Computed values

compound	symmetry	system	theory	remark	result
V3Ru	Fm-3m	neutral Vac_Ru, periodic cell with 32 atoms	LDA	-	density of states within about 0.4 eV of the Fermi level 0.937 states/eV per atom
Mg2IrSi2	P4/mbm	neutral V_Ir, periodic cell with 40 atoms	HSE06	-	density of states within about 0.4 eV of the Fermi level 0.159 states/eV per atom
ZrNb3C2N2	P4/mmm	Pb substituting for Zr, 1 in 4	OFR2	-	density of states within about 0.4 eV of the Fermi level 0.376 states/eV per atom
UAsTe	P4/nmm	Bi_Te, 1 in every 8 substituted	PBEsol	-	density of states within about 0.4 eV of the Fermi level 2.204 states/eV per atom; spin polarisation near the Fermi level 82.06 %; net spin moment of the cell 17.44 μB; largest spin moment on one atom 2.017 μB
Ti4Ga2AlGe5	C2	-	HSE12	-	density of states within about 0.4 eV of the Fermi level 0.329 states/eV per atom
B11 TiAu	P4/nmm	Sn_Ti, 1 in every 16 substituted	HSE12	-	density of states within about 0.4 eV of the Fermi level 0.338 states/eV per atom
ordered Ta0.25Nb0.75Mo	Pmmm	neutral V_Nb (site 1 of 2), periodic cell with 32 atoms	HSE06	-	density of states within about 0.4 eV of the Fermi level 0.640 states/eV per atom
Hf4Nb2C3N3	P2/m	neutral C_i, periodic cell with 24 atoms	HSE06	-	density of states within about 0.4 eV of the Fermi level 0.224 states/eV per atom
Sc2MoGa5	I4mm	neutral Mo_Ga (10-fold site), periodic cell with 32 atoms	PBEsol	-	density of states within about 0.4 eV of the Fermi level 0.427 states/eV per atom
MgMnSn4	Fmmm	neutral Mn_i, periodic cell with 24 atoms	r²SCAN+rVV10	-	density of states within about 0.4 eV of the Fermi level 0.443 states/eV per atom; spin polarisation near the Fermi level -1.34 %; net spin moment of the cell 3.564 μB; largest spin moment on one atom 3.614 μB
ordered W0.75Mo0.25Mn2	P3m1	neutral W_Mn (site 4 of 4), periodic cell with 36 atoms	HSE12	-	density of states within about 0.4 eV of the Fermi level 0.693 states/eV per atom
Sc4RuAg	P4/mmm	neutral Ag_Sc (next to 4 Ag and 9 Sc), periodic cell with 24 atoms	HISS	-	density of states within about 0.4 eV of the Fermi level 0.497 states/eV per atom
NbVAl6	P4/mmm	-	r2SCAN	-	density of states within about 0.4 eV of the Fermi level 0.196 states/eV per atom
Sr2MgAu4In3	C222	Pt_Au (site 1 of 3), 1 in every 12 substituted	HSE06	-	density of states within about 0.4 eV of the Fermi level 0.417 states/eV per atom
Ti2In2AgAl3	Pmmm	-	vdW-DF-C09	-	density of states within about 0.4 eV of the Fermi level 0.424 states/eV per atom
CrPt	P4/mmm	neutral Pt_Cr, periodic cell with 32 atoms	PBEsol	not the ground state; doubtful	density of states within about 0.4 eV of the Fermi level 0.712 states/eV per atom; spin polarisation near the Fermi level 16.08 %; net spin moment of the cell 2.744 μB; largest spin moment on one atom 2.297 μB